Q: What does r²SCAN give for a neutral boron interstitial defect (Bᵢ) in Hf₂WIrO₈ (No. 65) (24-atom host supercell, chemical potentials taken from the elemental phases) (remark: doubtful)?
A: The formation energy is 1.00 eV.